Task: estimate the r2SCAN meta-GGA result for a pair made of C replacing O and Li in an interstitial position in m-HfO₂.
Answer: metastable transition level above valence band (+4/+3) 1.83 eV, metastable transition level above valence band (+3/+2) 1.79 eV and metastable transition level above valence band (+2/+1) 1.90 eV